Computed values

With SevenNet-0 (machine-learned potential), we obtain for Ga3In2P4Sb [Cm] a lowest optical phonon at the zone centre (negative if imaginary) of 48.09 cm⁻¹.

With r2SCAN+D3(BJ), we obtain for TiSe3 [Cmcm] (on the lattice of TiS3) a lowest optical phonon at the zone centre (negative if imaginary) of 53.72 cm⁻¹.

With r2SCAN+D3(BJ), we obtain for HRhS2 [Pmn21] ((010) in-plane biaxial strain of -2%) a lowest optical phonon at the zone centre (negative if imaginary) of 98.66 cm⁻¹.

Calculations on ordered Sn0.5Si3.5Ge3C [Imm2] with MACE-MPA-0 (machine-learned potential) yield a lowest optical phonon at the zone centre (negative if imaginary) of 43.34 cm⁻¹.